Q: What does optB88-vdW give for Pt6Li3Pd (Pm) (remark: doubtful: it includes the strain energy of another functional's geometry)?
A: The energy of mixing from Pt3Pd2 and Pt3Li2 in the R-3m structure is -11.49 meV/atom.